Computed values

With r²SCAN, we obtain for heavily doped GaSb (F-43m) with 3.12% substitution of Sb by Se ([Se] = 5.5×10²⁰ cm⁻³) (periodic impurity array (q = 0), undoped r2SCAN+rVV10 latt. params., w/o SOC) (remark: the same calculation in HSE06 missed its lab check; the sampled k-points may miss some valleys) an optical bandgap increase of the undoped host with as many excess electrons in a homogeneous neutralizing background of 0.587 eV, an optical effective mass of the undoped host with the same number of electrons added in a jellium background of 0.170 m₀ and an unscreened plasma energy ħω_p of the undoped host at the same electron density in jellium of 2.11 eV.

Calculations on C2/m β-Ga$_{2}$O$_{3}$ with 5.56% I-for-O substitution (3.2×10²¹ dopants per cm³) (dopants neutral and periodically arranged, site beside 3 Ga, 1 of which tetrahedral, cell fixed at undoped r2SCAN, no SOC) with HSE06 on r²SCAN geometries (remark: this method missed its lab check) yield an increase in the optical gap ΔE$_{g}$,opt (undoped host, rigid bands, equal electron density) of 1.958 eV, an optical effective mass m*$_{opt}$ from rigidly filling the undoped host's conduction band with as many electrons of 0.564 m₀ and a bare plasma frequency ω$_{p}$ of the pristine host under rigid-band n-type doping to the same carrier density of 2.78 eV.

Calculations on the F-43m phase of GaSb with Ge-for-Sb substitution at 6.25% of the Sb positions (doping level 1.1×10²¹ cm⁻³) (periodic impurity array (q = 0), undoped r2SCAN+rVV10 latt. params., w/o SOC) with r²SCAN (remark: the same calculation in HSE06 missed its lab check) yield an absorption-edge blueshift of the pristine host in the rigid-band approximation (RBA) at equivalent hole doping of 0.711 eV, a rigid-band m*$_{opt}$ of the dopant-free host at matched hole concentration of 0.348 m₀ and an unscreened plasma frequency ħω_p (rigid-band model of the undoped host, same hole density) of 2.09 eV.

Calculations on heavily doped ZnTe (F-43m) with 1.56% substitution of Te by Br ([Br] = 2.8×10²⁰ cm⁻³) (periodic impurity array (q = 0), undoped r2SCAN+rVV10 latt. params., w/o SOC) with LAK on r²SCAN geometries (remark: the same calculation in HSE06 missed its lab check; the sampled k-points may miss some valleys) yield an optical bandgap increase of the undoped host with as many excess electrons in a homogeneous neutralizing background of 0.432 eV, an optical effective mass of the undoped host with the same number of electrons added in a jellium background of 0.234 m₀ and an unscreened plasma energy ħω_p of the undoped host at the same electron density in jellium of 1.28 eV.

With TASK on r²SCAN geometries, we obtain for rutile GeO2 (P42/mnm) with H on 2.08% of the O sites (1.5×10²¹ cm⁻³) (periodic array of neutral dopants, at the undoped r2SCAN lattice, no spin-orbit coupling) (remark: the same calculation in HSE06 missed its lab check; dopant states pin the Fermi level, so the carrier count is an estimate) an increase in the optical gap ΔE$_{g}$,opt (undoped host, rigid bands, equal electron density) of 0.818 eV, an optical effective mass m*$_{opt}$ from rigidly filling the undoped host's conduction band with as many electrons of 0.402 m₀ and a bare plasma frequency ω$_{p}$ of the pristine host under rigid-band n-type doping to the same carrier density of 1.36 eV.

With r²SCAN, we obtain for GaAlAs2 (P-4m2) with Si on 6.25% of the Ga sites (6.8×10²⁰ cm⁻³) (ordered alloy, periodic array of neutral dopants, at the undoped r2SCAN lattice, no spin-orbit coupling) (remark: the same calculation in HSE06 missed its lab check; the sampled k-points may miss some valleys) an optical bandgap increase of the undoped host with as many excess electrons in a homogeneous neutralizing background of 0.365 eV, an optical effective mass of the undoped host with the same number of electrons added in a jellium background of 0.329 m₀ and an unscreened plasma energy ħω_p of the undoped host at the same electron density in jellium of 1.69 eV.

With r²SCAN, we obtain for heavily doped InAs (F-43m) with 3.12% substitution of In by Hg ([Hg] = 5.6×10²⁰ cm⁻³) (periodic impurity array (q = 0), undoped r2SCAN+rVV10 latt. params., w/o SOC) (remark: the same calculation in HSE06 missed its lab check) an upward shift of the absorption onset energy of 0.320 eV, a m*$_{h}$,opt of 0.472 m₀ and a Drude plasma frequency of 1.27 eV.

With HSE06 on r²SCAN geometries, we obtain for Ia-3 In$_{2}$O$_{3}$ containing 1.9×10²¹ Ce atoms/cm³ in place of 6.25% of the In atoms (ordered array of neutral impurities, 6 nearest-neighbor O, pure host's r2SCAN lattice, local symmetry 2, spin-orbit coupling neglected) (remark: this method missed its lab check; another form is close in energy, and other methods may prefer it; dopant states pin the Fermi level, so the carrier count is an estimate) an increase in the optical gap ΔE$_{g}$,opt (undoped host, rigid bands, equal electron density) of 0.647 eV, an optical effective mass m*$_{opt}$ from rigidly filling the undoped host's conduction band with as many electrons of 0.299 m₀ and a bare plasma frequency ω$_{p}$ of the pristine host under rigid-band n-type doping to the same carrier density of 1.19 eV.